Ga3Sb2As (P-1) / DFT (PBEsol) / max. Γ phonon freq. (computed cell) 248.5 1/cm / alloy formation enthalpy from the R-3m parent compounds GaSb and GaAs 7.213 meV atom⁻¹
hexagonal Li6AsSb (P-6m2) / r2SCAN meta-GGA / electron effective mass m* 0.29 m0
tetragonal Li3AuPt2 (P4/mmm), at a pressure of 3 GPa / r2SCAN meta-GGA / unit cell dimension a 2.736 Å / ρ 12.48 g/cm^3 / nearest-neighbor distance averaged over all atoms 2.611 Å / average nearest-neighbor distance at the 12-coordinate Li site 2.675 Å
cubic Cu4AuHf (F-43m), at a pressure of 4 GPa / DFT (PBEsol) / frequency of the lowest Γ-point optical mode (negative values denote imaginary frequencies) 109.4 1/cm
orthorhombic PdNiCa2 (Immm) / r²SCAN+rVV10 / electronic density of states near the Fermi level (within about 0.4 eV) 0.426 states/eV per atom
monoclinic Nb2Ba2O7 (C2/m), at a pressure of 12 GPa / DFT (PBEsol) / calculated band gap 2.65 eV
tetragonal In2AlYN4 (P-42m) / PET-OMat-S (machine-learned potential) / formation energy from the elements -0.65 eV per atom
Ca2Al2Se5 (P-3m1), +1.5% biaxial strain in the (0001) plane / rVV10 / E_strained − E_unstrained 3.246 meV atom⁻¹ / avg. in-plane stress (+ = tension) 1.279 GPa
triclinic Mg3CaSb2N6 (P1) / HSE06 hybrid DFT / calculated band gap 2.68 eV
cubic NdCd2Mg (Fm-3m) / r2SCAN meta-GGA / net spin moment 0.91 μB/atom
YVS4 (P-1), at 3 GPa / HSE06+D3 / frequency of the lowest Γ-point optical mode (negative values denote imaginary frequencies) 85.76 1/cm
tetragonal Ru2CaBGe2 (P4/mmm) / DFT (PBEsol) (remark: without LO-TO splitting) / highest optical phonon frequency at Γ 577 1/cm
cubic VLaBa2O6 (Fm-3m) / DSH / calculated minimum vertical band gap 3.896 eV
triclinic LuYB2 (P-1) / HSE06 hybrid DFT / V/N 17.7 Å³ per atom
monoclinic ScK2SbTeS3 (Pm) / vdW-DF2 (remark: doubtful: it includes the strain energy of another functional's geometry) / formation energy from the elements -1.33 eV per atom
RhCo5 (P4/mmm), on the lattice of RhCu5 / SevenNet-l3i5 (machine-learned potential) / frequency of the lowest Γ-point optical mode (negative values denote imaginary frequencies) 73.03 1/cm
tetragonal Ru2TaSi (P4/mmm) / WC / electronic density of states near the Fermi level (within about 0.2 eV) 0.629 states/eV per atom / mean magnitude of the group velocity on the Fermi surface 4.648 10⁵ m/s
orthorhombic Ni5Zr (Cmmm), uniaxial strain ε = +0.8% along [010] / r2SCAN meta-GGA / electronic density of states near the Fermi level (within about 0.2 eV) 0.997 states/eV per atom / E_strained − E_unstrained 0.382 meV atom⁻¹ / stress along the uniaxial loading direction (positive for tension) 0.990 GPa
rhombohedral ZnCuSr2 (R3m), under uniaxial strain of +3.6% in the [11-20] direction, other dimensions fixed / PET-MAD-S 1.6 (machine-learned potential) (remark: without LO-TO splitting) / highest optical phonon frequency at Γ 155 1/cm
trigonal Li2TiF6 (lithium hexafluorotitanate) (P-31m) / DFT (PBEsol) (remark: doubtful) / electron effective mass m* 8.96 m0
tetragonal RuRbKS2Cl4 (I-4m2) / r2SCAN meta-GGA / ρ 3.069 g/cm^3 / nearest-neighbor distance averaged over all atoms 2.550 Å / unit cell dimension a 7.425 Å / lattice constant c 8.470 Å / first-shell ⟨d⟩ at the S site 2.145 Å
cubic NbTa3Li4O12 (Im-3m) / SevenNet-0 (machine-learned potential) / bulk modulus K 195 GPa
rhombohedral TlHCl2 (R-3m) / HSE06 hybrid DFT / calculated band gap 4.64 eV
monoclinic Li2NaI3Br6 (C2/m) / DFT (PBEsol) / ρ 3.854 g/cm^3 / nearest-neighbor distance averaged over all atoms 2.734 Å / unit cell dimension a 7.403 Å / unit cell dimension b 12.90 Å / lattice constant c 8.505 Å / conventional unit-cell parameter β 107.9 °